Formula & System & Functional & Strain energy [meV per atom] & Average in-plane normal stress (+ tensile, − compressive) [GPa] \\
\hline
CuAu-ordered CuInS$_2$ & (001) in-plane biaxial strain of -1.6% & GGA-PBEsol & 2.771 & -1.293 \\